PET-OMAD-S (machine-learned potential) predicts that Ti2Sn (space group P63/mmc) has an elastic constant C44 of 45.50 GPa, a Poisson's ratio (Hill average) of 0.296, a longitudinal speed of sound in a polycrystal of 5.253 km/s, a transverse speed of sound in a polycrystal of 2.828 km/s and an elastic Debye temperature of 360.8 K.